Calculated properties

crystal & symmetry & case & method & remark & result \\
\hline
diamond cubic elemental silicon & - & platinum–selenium complex (Pt$_\text{Si}$–Se$_\text{Si}$), in its lowest form at each charge & HSE & - & lowest eigenvalue of the elastic dipole tensor in charge state +2, with the Fermi level at the VBM (positive for lattice expansion) -4.3 eV; middle principal elastic dipole moment at charge +2, Fermi level at VBM (sign convention: positive expands the crystal) -4.3 eV; maximum principal elastic dipole, charge +2, E$_{F}$ − E$_{VBM}$ = 0 (positive for expansion) 13.4 eV \\
alpha-quartz SiO2 & P3221 & N on O's site next to Zr on Si's site, in its lowest form at each charge & HSE & depends on the cell's size; not checked against measurements & lowest eigenvalue of the elastic dipole tensor in charge state +1, with the Fermi level at the VBM (positive for lattice expansion) -18.3 eV; middle principal elastic dipole moment at charge +1, Fermi level at VBM (sign convention: positive expands the crystal) 4.7 eV; maximum principal elastic dipole, charge +1, E$_{F}$ − E$_{VBM}$ = 0 (positive for expansion) 16.4 eV \\
baddeleyite (zirconium(IV) oxide) & - & scandium–tantalum complex (Sc$_\text{Zr}$–Ta$_\text{Zr}$), in its lowest form at each charge & HSEsol & not checked against measurements & algebraically smallest eigenvalue of P$_{ij}$, the elastic dipole tensor, in the 0 charge state (positive if the crystal expands) -8.2 eV; P$_{2}$ (q = 0), elastic dipole tensor eigenvalue with P$_{1}$ ≤ P$_{2}$ ≤ P$_{3}$ (positive for expansion) -5.9 eV; largest principal value of the elastic dipole tensor in charge state 0 (positive for lattice expansion) -4.2 eV \\
fluorite calcium difluoride & - & vacancy–vacancy complex (V$_\text{F}$–V$_\text{F}$), in its lowest form at each charge & r²SCAN & the supercell may bias an open shell's anisotropy; not checked against measurements & lowest eigenvalue of the elastic dipole tensor in charge state +1, with the Fermi level at the VBM (positive for lattice expansion) 0.8 eV; middle principal elastic dipole moment at charge +1, Fermi level at VBM (sign convention: positive expands the crystal) 0.9 eV; maximum principal elastic dipole, charge +1, E$_{F}$ − E$_{VBM}$ = 0 (positive for expansion) 1.2 eV \\
ZB indium monophosphide & - & sulfur–vacancy complex (S$_\text{P}$–V$_\text{P}$), in the lowest form on its migration path & r²SCAN & the pair may not be bound; this method missed its lab check & lowest eigenvalue of the elastic dipole tensor in charge state +2, with the Fermi level at the VBM (positive for lattice expansion) -6.5 eV; middle principal elastic dipole moment at charge +2, Fermi level at VBM (sign convention: positive expands the crystal) -0.1 eV; maximum principal elastic dipole, charge +2, E$_{F}$ − E$_{VBM}$ = 0 (positive for expansion) 2.1 eV \\
sinoite (disilicon dinitride oxide) & - & carbon–carbon complex (C$_\text{N}$–C$_\text{N}$), in its lowest form at each charge & DD-r2SCAN & not checked against measurements & lowest eigenvalue of the elastic dipole tensor in charge state +2, with the Fermi level at the VBM (positive for lattice expansion) -9.2 eV; middle principal elastic dipole moment at charge +2, Fermi level at VBM (sign convention: positive expands the crystal) 1.9 eV; maximum principal elastic dipole, charge +2, E$_{F}$ − E$_{VBM}$ = 0 (positive for expansion) 19.8 eV \\
beta-Si3N4 & P63/m & C on N's site next to Ge on Si's site, in its lowest form at each charge & HSE & the supercell may bias an open shell's anisotropy; not checked against measurements & algebraically smallest eigenvalue of P$_{ij}$, the elastic dipole tensor, in the 0 charge state (positive if the crystal expands) 7.6 eV; P$_{2}$ (q = 0), elastic dipole tensor eigenvalue with P$_{1}$ ≤ P$_{2}$ ≤ P$_{3}$ (positive for expansion) 14.3 eV; largest principal value of the elastic dipole tensor in charge state 0 (positive for lattice expansion) 15.7 eV \\
bromellite (beryllium monoxide) & - & gallium–vacancy complex (Ga$_\text{Be}$–V$_\text{Be}$), in the lowest form on its migration path & HSE & a rival form or path lies close; not checked against measurements & lowest eigenvalue of the elastic dipole tensor in charge state -1, with the Fermi level at the VBM (positive for lattice expansion) 4.7 eV; middle principal elastic dipole moment at charge -1, Fermi level at VBM (sign convention: positive expands the crystal) 20.5 eV; maximum principal elastic dipole, charge -1, E$_{F}$ − E$_{VBM}$ = 0 (positive for expansion) 21.0 eV \\
4H-carborundum & - & boron–magnesium complex (B$_\text{C}$–Mg$_\text{Si}$), in its lowest form at each charge & r²SCAN & not checked against measurements & lowest eigenvalue of the elastic dipole tensor in charge state -2, with the Fermi level at the VBM (positive for lattice expansion) 14.8 eV; middle principal elastic dipole moment at charge -2, Fermi level at VBM (sign convention: positive expands the crystal) 19.0 eV; maximum principal elastic dipole, charge -2, E$_{F}$ − E$_{VBM}$ = 0 (positive for expansion) 19.0 eV \\
monoclinic hafnium(IV) oxide & P2$_{1}$/c & strontium–vacancy complex (Sr$_\text{Hf}$–V$_\text{O}$), in its lowest form at each charge & HSE & not checked against measurements & algebraically smallest eigenvalue of P$_{ij}$, the elastic dipole tensor, in the 0 charge state (positive if the crystal expands) 9.0 eV; P$_{2}$ (q = 0), elastic dipole tensor eigenvalue with P$_{1}$ ≤ P$_{2}$ ≤ P$_{3}$ (positive for expansion) 10.8 eV; largest principal value of the elastic dipole tensor in charge state 0 (positive for lattice expansion) 16.6 eV \\
cubic yttrium sesquioxide & - & substitutional cobalt on the yttrium site (Co$_\text{Y}$), in its lowest form at each charge & HSE & the supercell may bias an open shell's anisotropy; not checked against measurements & algebraically smallest eigenvalue of P$_{ij}$, the elastic dipole tensor, in the 0 charge state (positive if the crystal expands) -14.3 eV; P$_{2}$ (q = 0), elastic dipole tensor eigenvalue with P$_{1}$ ≤ P$_{2}$ ≤ P$_{3}$ (positive for expansion) -11.1 eV; largest principal value of the elastic dipole tensor in charge state 0 (positive for lattice expansion) -9.0 eV \\
α-quartz GeO2 & P3121 & N on O's site next to interstitial H, in its lowest form at each charge & HSE & the supercell may bias an open shell's anisotropy; not checked against measurements & lowest eigenvalue of the elastic dipole tensor in charge state +1, with the Fermi level at the VBM (positive for lattice expansion) -1.6 eV; middle principal elastic dipole moment at charge +1, Fermi level at VBM (sign convention: positive expands the crystal) 1.1 eV; maximum principal elastic dipole, charge +1, E$_{F}$ − E$_{VBM}$ = 0 (positive for expansion) 2.2 eV \\
zincblende gallium monoarsenide & F$\bar{4}$3m & interstitial nitrogen atom (N$_\text{i}$), in the lowest form on its migration path & r²SCAN & this method missed its lab check & lowest eigenvalue of the elastic dipole tensor in charge state -1, with the Fermi level at the VBM (positive for lattice expansion) -0.4 eV; middle principal elastic dipole moment at charge -1, Fermi level at VBM (sign convention: positive expands the crystal) 4.1 eV; maximum principal elastic dipole, charge -1, E$_{F}$ − E$_{VBM}$ = 0 (positive for expansion) 11.2 eV \\
hafnon (hafnium(IV) silicate) & - & lanthanum–nitrogen complex (La$_\text{Hf}$–N$_\text{O}$), in its lowest form at each charge & DD-r2SCAN & the pair may not be bound; the supercell may bias an open shell's anisotropy; not checked against measurements & lowest eigenvalue of the elastic dipole tensor in charge state -1, with the Fermi level at the VBM (positive for lattice expansion) 28.8 eV; middle principal elastic dipole moment at charge -1, Fermi level at VBM (sign convention: positive expands the crystal) 31.1 eV; maximum principal elastic dipole, charge -1, E$_{F}$ − E$_{VBM}$ = 0 (positive for expansion) 33.8 eV \\
bixbyite In2O3 & Ia-3 & C on O's site next to Zn on In's site, in its lowest form at each charge & DD-r2SCAN & not checked against measurements & lowest eigenvalue of the elastic dipole tensor in charge state +3, with the Fermi level at the VBM (positive for lattice expansion) 9.2 eV; middle principal elastic dipole moment at charge +3, Fermi level at VBM (sign convention: positive expands the crystal) 11.3 eV; maximum principal elastic dipole, charge +3, E$_{F}$ − E$_{VBM}$ = 0 (positive for expansion) 19.1 eV \\
rutile SnO2 & P42/mnm & Ir on Sn's site, in its lowest form at each charge & HSE & the supercell may bias an open shell's anisotropy; not checked against measurements & lowest eigenvalue of the elastic dipole tensor in charge state +2, with the Fermi level at the VBM (positive for lattice expansion) -9.1 eV; middle principal elastic dipole moment at charge +2, Fermi level at VBM (sign convention: positive expands the crystal) -5.3 eV; maximum principal elastic dipole, charge +2, E$_{F}$ − E$_{VBM}$ = 0 (positive for expansion) -2.6 eV \\
sphalerite (zinc monosulfide) & - & chlorine–vacancy complex (Cl$_\text{S}$–V$_\text{S}$), in its lowest form at each charge & HSE & the pair may not be bound; not checked against measurements & lowest eigenvalue of the elastic dipole tensor in charge state +3, with the Fermi level at the VBM (positive for lattice expansion) 15.5 eV; middle principal elastic dipole moment at charge +3, Fermi level at VBM (sign convention: positive expands the crystal) 16.3 eV; maximum principal elastic dipole, charge +3, E$_{F}$ − E$_{VBM}$ = 0 (positive for expansion) 16.4 eV \\
2H-aluminium nitride & - & beryllium–vacancy complex (Be$_\text{Al}$–V$_\text{N}$), in its lowest form at each charge & r²SCAN & not checked against measurements & lowest eigenvalue of the elastic dipole tensor in charge state +2, with the Fermi level at the VBM (positive for lattice expansion) -1.9 eV; middle principal elastic dipole moment at charge +2, Fermi level at VBM (sign convention: positive expands the crystal) 1.4 eV; maximum principal elastic dipole, charge +2, E$_{F}$ − E$_{VBM}$ = 0 (positive for expansion) 12.4 eV \\
wurtzite gallium mononitride & - & cadmium–oxygen complex (Cd$_\text{Ga}$–O$_\text{N}$), in its lowest form at each charge & r²SCAN & not checked against measurements & algebraically smallest eigenvalue of P$_{ij}$, the elastic dipole tensor, in the 0 charge state (positive if the crystal expands) 9.5 eV; P$_{2}$ (q = 0), elastic dipole tensor eigenvalue with P$_{1}$ ≤ P$_{2}$ ≤ P$_{3}$ (positive for expansion) 9.9 eV; largest principal value of the elastic dipole tensor in charge state 0 (positive for lattice expansion) 10.2 eV \\
cubic diamond (carbon) & - & aluminum–tin complex (Al$_\text{C}$–Sn$_\text{C}$), in its lowest form at each charge & DD-r2SCAN & - & algebraically smallest eigenvalue of P$_{ij}$, the elastic dipole tensor, in the 0 charge state (positive if the crystal expands) 54.9 eV; P$_{2}$ (q = 0), elastic dipole tensor eigenvalue with P$_{1}$ ≤ P$_{2}$ ≤ P$_{3}$ (positive for expansion) 76.2 eV; largest principal value of the elastic dipole tensor in charge state 0 (positive for lattice expansion) 78.8 eV \\
anatase TiO2 & I41/amd & interstitial Zn, in the lowest form on its migration path & r²SCAN & not checked against measurements & lowest eigenvalue of the elastic dipole tensor in charge state +2, with the Fermi level at the VBM (positive for lattice expansion) 7.2 eV; middle principal elastic dipole moment at charge +2, Fermi level at VBM (sign convention: positive expands the crystal) 10.6 eV; maximum principal elastic dipole, charge +2, E$_{F}$ − E$_{VBM}$ = 0 (positive for expansion) 17.2 eV \\
HfZrO4 & Pc & F on O's site next to La on Zr's site, an ordered alloy, in its lowest form at each charge & DD-r2SCAN & not checked against measurements & algebraically smallest eigenvalue of P$_{ij}$, the elastic dipole tensor, in the 0 charge state (positive if the crystal expands) 15.3 eV; P$_{2}$ (q = 0), elastic dipole tensor eigenvalue with P$_{1}$ ≤ P$_{2}$ ≤ P$_{3}$ (positive for expansion) 16.3 eV; largest principal value of the elastic dipole tensor in charge state 0 (positive for lattice expansion) 24.0 eV \\
ZrSiO4 & I41/amd & P on Si's site next to a vacancy of O, in its lowest form at each charge & DD-r2SCAN & the spin is unsure; not checked against measurements & lowest eigenvalue of the elastic dipole tensor in charge state -1, with the Fermi level at the VBM (positive for lattice expansion) -4.8 eV; middle principal elastic dipole moment at charge -1, Fermi level at VBM (sign convention: positive expands the crystal) -0.8 eV; maximum principal elastic dipole, charge -1, E$_{F}$ − E$_{VBM}$ = 0 (positive for expansion) 1.8 eV \\
CuAu-type GaInAs$_{2}$ & - & substitutional tantalum on the gallium site (Ta$_\text{Ga}$), an ordered alloy, in its lowest form at each charge & r²SCAN & not checked against measurements & lowest eigenvalue of the elastic dipole tensor in charge state +1, with the Fermi level at the VBM (positive for lattice expansion) 0.3 eV; middle principal elastic dipole moment at charge +1, Fermi level at VBM (sign convention: positive expands the crystal) 4.7 eV; maximum principal elastic dipole, charge +1, E$_{F}$ − E$_{VBM}$ = 0 (positive for expansion) 4.7 eV \\
cubic boron nitride & - & beryllium–vacancy complex (Be$_\text{B}$–V$_\text{N}$), in its lowest form at each charge & HSE & not checked against measurements & lowest eigenvalue of the elastic dipole tensor in charge state +2, with the Fermi level at the VBM (positive for lattice expansion) 7.8 eV; middle principal elastic dipole moment at charge +2, Fermi level at VBM (sign convention: positive expands the crystal) 19.2 eV; maximum principal elastic dipole, charge +2, E$_{F}$ − E$_{VBM}$ = 0 (positive for expansion) 19.2 eV \\
wurtzite zinc monoxide & - & substitutional chromium on the zinc site (Cr$_\text{Zn}$), in its lowest form at each charge & DD-r2SCAN & not checked against measurements & lowest eigenvalue of the elastic dipole tensor in charge state +2, with the Fermi level at the VBM (positive for lattice expansion) 3.6 eV; middle principal elastic dipole moment at charge +2, Fermi level at VBM (sign convention: positive expands the crystal) 6.2 eV; maximum principal elastic dipole, charge +2, E$_{F}$ − E$_{VBM}$ = 0 (positive for expansion) 6.2 eV \\
alpha-aluminum(III) oxide & R$\bar{3}$c & carbon–yttrium complex (C$_\text{O}$–Y$_\text{Al}$), in its lowest form at each charge & r²SCAN & the supercell may bias an open shell's anisotropy; not checked against measurements & lowest eigenvalue of the elastic dipole tensor in charge state -1, with the Fermi level at the VBM (positive for lattice expansion) 19.5 eV; middle principal elastic dipole moment at charge -1, Fermi level at VBM (sign convention: positive expands the crystal) 37.2 eV; maximum principal elastic dipole, charge -1, E$_{F}$ − E$_{VBM}$ = 0 (positive for expansion) 40.8 eV \\
3C-gallium monophosphide & - & substitutional silver on the gallium site (Ag$_\text{Ga}$), in its lowest form at each charge & r²SCAN & the spin is unsure; not checked against measurements & algebraically smallest eigenvalue of P$_{ij}$, the elastic dipole tensor, in the 0 charge state (positive if the crystal expands) -0.5 eV; P$_{2}$ (q = 0), elastic dipole tensor eigenvalue with P$_{1}$ ≤ P$_{2}$ ≤ P$_{3}$ (positive for expansion) 0.5 eV; largest principal value of the elastic dipole tensor in charge state 0 (positive for lattice expansion) 6.9 eV \\
α-germanium & - & boron–lithium complex (B$_\text{Ge}$–Li$_\text{i}$), in its lowest form at each charge & DD-r2SCAN & - & algebraically smallest eigenvalue of P$_{ij}$, the elastic dipole tensor, in the 0 charge state (positive if the crystal expands) -7.5 eV; P$_{2}$ (q = 0), elastic dipole tensor eigenvalue with P$_{1}$ ≤ P$_{2}$ ≤ P$_{3}$ (positive for expansion) -6.0 eV; largest principal value of the elastic dipole tensor in charge state 0 (positive for lattice expansion) -6.0 eV \\
β-gallium sesquioxide & - & aluminum–magnesium complex (Al$_\text{Ga}$–Mg$_\text{Ga}$), in its lowest form at each charge & HSE & the supercell may bias an open shell's anisotropy; not checked against measurements & algebraically smallest eigenvalue of P$_{ij}$, the elastic dipole tensor, in the 0 charge state (positive if the crystal expands) -0.4 eV; P$_{2}$ (q = 0), elastic dipole tensor eigenvalue with P$_{1}$ ≤ P$_{2}$ ≤ P$_{3}$ (positive for expansion) 0.8 eV; largest principal value of the elastic dipole tensor in charge state 0 (positive for lattice expansion) 1.4 eV \\
zincblende boron monoarsenide & - & arsenic–beryllium complex (As$_\text{B}$–Be$_\text{B}$), in its lowest form at each charge & r²SCAN & not checked against measurements & algebraically smallest eigenvalue of P$_{ij}$, the elastic dipole tensor, in the 0 charge state (positive if the crystal expands) 17.6 eV; P$_{2}$ (q = 0), elastic dipole tensor eigenvalue with P$_{1}$ ≤ P$_{2}$ ≤ P$_{3}$ (positive for expansion) 21.5 eV; largest principal value of the elastic dipole tensor in charge state 0 (positive for lattice expansion) 21.6 eV \\